crystal, symmetry, system, theory, remark, work function [eV], measured
MnFeNi₂, "Pmmm, no. 47", "(110)-oriented surface, 8.1 Å thick layer", PBEsol, not the ground state, 4.84, -
GeSb₂SeTe₃, "R3m, no. 160", "2D sheet, number of layers: 2", LDA, doubtful, 5.45, -
FeB-type titanium monosilicide, -, "(100)-oriented surface, 6.5 Å thick layer", PBEsol, -, 3.01, -
MnP-type PdSi, Pnma, "(100) surface, 11.1 Å film", PBEsol, -, 4.88, -
MoPt2-type VPt₂, -, "(010)-oriented surface, 5.7 Å thick layer", LDA, -, 4.99, -
Mg₃Tm, "Pm-3m, no. 221", "(111)-oriented surface, 5.4 Å thick layer", PBEsol, -, 3.56, -
TiVSi4, P2/c, "(001) surface, 11.5 Å film", rev-vdW-DF2, -, 4.88, -
rock-salt zirconium(III) nitride, "Fm-3m, no. 225", "(110)-oriented surface, 6.4 Å thick layer", AM05, -, 2.29, ZrN (Fm-3m): work function 3.9 eV
alpha-dititanium trioxide, -, "(0001)-oriented surface, 7.0 Å thick layer", PBE, -, 3.16, "Ti2O3 (R-3c): work function 3.9 eV (single crystal, (10-12) face, UHV cleaved)"
Pt₂GeCO₂, "Pc, no. 7", "(010)-oriented surface, 16.2 Å thick layer", PBE, -, 4.58, -
antifluorite Mg2Sn, Fm-3m, "(110) surface, 7.1 Å film", PBE+D3(BJ), -, 4.11, -
TaW₃S₈, "Cm, no. 8", "2D sheet, thickness 1 layer", PBE+D3(BJ), -, 5.68, -
WMoB4, R3m, "(11-20) surface, 6.0 Å film", PBEsol, -, 4.92, -
titanium monoaluminide, "P-6m2, no. 187", "(11-20)-oriented surface, 7.2 Å thick layer", PBEsol, -, 3.07, -
LiFeAs, P4/nmm, "(100) surface, 9.3 Å film", PBE, doubtful, 4.17, -
B20 NiSi, P213, "(001) surface, 4.5 Å film", PBEsol, -, 4.82, NiSi (Pnma): work function 4.7 eV